First-principles data

| Formula | Space group | System | experiment | Functional | Debye temperature from elastic constants [K] |
|---|---|---|---|---|---|
| BaScAgTe3 | Cmcm | - | - | DFT-r2SCAN | 198.6 |
| FeSbP | Pmn21 | on the lattice of RuSbP | - | DFT-r2SCAN | 444.8 |
| TiTa2NiSi4 | Pmm2, orthorhombic | - | - | DFT-PBEsol | 352.8 |
| Mg5Sc3 | Cmmm, orthorhombic | - | - | DFT-PBEsol | 397.9 |
| NbS | I41md, tetragonal | - | - | PET-MAD-S 1.6 (machine-learned potential) | 421.5 |
| WRh2Al | P4/mmm, tetragonal | - | - | DFT-PBEsol | 471.1 |
| RuIn2 | P4/mmm, tetragonal | - | - | DFT-r2SCAN | 317.0 |
| VCu3 | Pm-3m | - | - | DFT-PBEsol | 363.1 |
| Ba3SiO | Imma, orthorhombic | - | - | DFT-r2SCAN | 187.6 |
| MgNi2 | Pnma, orthorhombic | - | - | DFT-r2SCAN | 436.5 |
| Mg3YTe4 | Cmmm, orthorhombic | - | - | DFT-PBEsol | 227.4 |
| La2NiSn | Pnma, orthorhombic | - | - | DFT-r2SCAN | 207.3 |
| Sc2Sb4O8BrCl | I4/mmm, tetragonal | - | - | DFT-r2SCAN | 401.0 |
| ScHf2As | Cmcm, orthorhombic | - | - | DFT-PBEsol | 293.4 |
| HgZnS2 | P63mc | - | - | DFT-PBEsol | 228.3 |
| K2AgCuTe2 | P-6m2, hexagonal | - | - | DFT-PBEsol | 205.7 |
| ErNiAs | F-43m, cubic | - | - | DFT-PBEsol | 271.9 |
| Ru4Pt2NiAl7 | C2/m, monoclinic | - | - | DFT-PBEsol | 502.5 |
| Mg3TaO4 | Cmmm, orthorhombic | on the lattice of Mg3VO4 | - | DFT-PBEsol | 598.9 |
| CoCu | R-3m, rhombohedral | - | - | MEAM (force field) | 408.9 |
| Pt2GaSn | Fdd2 | - | - | DFT-PBEsol | 230.4 |
| SrNiAl2 | Cmcm, orthorhombic | - | - | DFT-PBEsol | 377.8 |
| ScB3N4 | Cm | - | - | GFN1-xTB (tight binding) | 648.0 |
| GdAgOS | P4/nmm, tetragonal | - | - | DFT-r2SCAN | 290.3 |
| ZrIr2Co | P4/mmm | - | - | HISS+SOC | 400.5 |
| Rh5RuAl6 | Cmmm | - | - | DFT-PBEsol | 544.8 |
| gamma-MoC | - | - | MoC (phase not stated): Debye temperature = 620 K | vdW-DF-cx | 812.0 |
| Nb3Ru5Cu4 | Pmmm, orthorhombic | - | - | DFT-PBEsol | 433.3 |
| SiC | I-4, tetragonal | - | SiC (3C, F-43m): Debye temperature = 1200 K (quoted as acoustic-phonon Debye temperature, approximate) | DFT-PBEsol | 1035 |
| LaHO2 | P21/m | - | - | DFT-PBEsol | 378.8 |
| IrCu2Al4 | Cmmm | - | - | DFT-PBEsol | 486.1 |
| RhCoHgAl | F-43m | on the lattice of RhCoZnAl | - | DFT-r2SCAN | 342.4 |